Calculated properties

Within r2SCAN+rVV10, GaAsHCl in P3m1 is found to have a computed VBM–CBM gap of 1.7 eV.
Within Boltzmann equation in r2SCAN+U, VTaTiO$_6$ in #102 (temperature: 300) is found to have a mode-averaged phonon linewidth normalized by frequency at 300 K in r2SCAN with a Hubbard U correction of 3.7 % and a κ$_C$/(κ$_P$ + κ$_C$) at T = 300 K (r2SCAN+U phonon BTE) of 16.08 %.
The (110) surface of tetragonal tungsten disilicide was studied in r2SCAN, where its surface energy σ equals 2.4 J m-2.
Within r2SCAN+rVV10, Ag3Cd3Ga11Te20 in R3 is found to have an aa component of the lattice thermal conductivity tensor at 300 K (BTE with r2SCAN force constants) of 0.57 W/(m K), a b-axis κ$_l$ at T = 300 K obtained by solving the BTE with the r²SCAN functional of 0.57 W/(m K), a c-axis lattice thermal conductivity at 300 K from the Boltzmann transport equation with r2SCAN of 0.62 W/(m K), a phonon mean free path at 50% cumulative lattice thermal conductivity at 300 K (BTE, r2SCAN) of 96.7 nm, an average lattice thermal conductivity κ$_L$ at 300 K without isotope scattering (Boltzmann transport equation, r2SCAN) of 0.59 W/(m K) and a four-phonon contribution to the total scattering rate of heat-carrying phonons at 300 K (BTE, r2SCAN) of 22.0 %.
Within r2SCAN, MgB2O4 in I41/acd is found to have a magnetic moment of 0.0 μB per atom.
Within r2SCAN, the (010) surface of ordered CdSe$_{0.75}$S$_{0.25}$ in #31 is found to have an ionisation energy of 6.0 eV.
Mg$_{12}$Ba$_2$Ge$_7$ in #174 was studied in HSE06, where its enthalpy of formation equals -0.4 eV atom⁻¹.
Within r2SCAN+U+rVV10, MnCl$_2$ (manganese(II) chloride) in #227 (temperature: 300) is found to have a Γ$_{4ph}$/Γ$_{total}$ of heat-carrying phonons at 300 K (r2SCAN+U, BTE) of 9.0 % and a phonon mean free path at 50% cumulative lattice thermal conductivity at 300 K (BTE, r2SCAN+U) of 38.0 nm.
Within r2SCAN, ScTl$_2$Li$_2$CsF$_8$ in #164 is found to have an enthalpy of formation of -3.1 eV atom⁻¹.
Within r2SCAN+rVV10, PdCs$_4$ in #229 is found to have a spin polarization of the current (negative for minority spin) of 0.00 %, an rms electron velocity at the Fermi level of 3.04 10⁵ m/s, a minimum plasma frequency over all directions of 1.17 eV, a resistivity–MFP product of 111.8 10⁻¹⁶ Ω m², a ρλ figure of merit along the optimum axis of 111.8 10⁻¹⁶ Ω m² and a resistivity × electron MFP, worst axis of 111.8 10⁻¹⁶ Ω m².
Cu$_2$LiO$_3$ in #59 (spin-orbit: if heavy) was studied in r2SCAN, where its electrical resistivity due to phonon scattering at 300 K in the direction of highest conductivity (r²SCAN plus any spin-orbit coupling correction) equals 5.93 μΩ cm, its ratio of worst-direction to best-direction resistivity in r2SCAN, after any SOC correction equals 35.76, its Ziman resistivity ρ$_e$-ph at T = 77 K (r²SCAN plus SOC correction, if any) equals 1.47 μΩ cm, its phonon-limited TCR at 300 K (r2SCAN, including any SOC correction) equals 0.450 % per K, its r2SCAN Drude scattering time τ of electrons at 300 K, including any SOC correction equals 22.4 fs and its ħω_p (r2SCAN, incl. any SOC correction) equals 3.63 eV.
Within strained cells' levels (r2SCAN, without spin-orbit coupling), Ba2ZrTe2Se2 in Pbam (temperature: 900, bands: hse06, carriers: electrons, doping: 19) is found to have an electron deformation potential of 2.0 eV.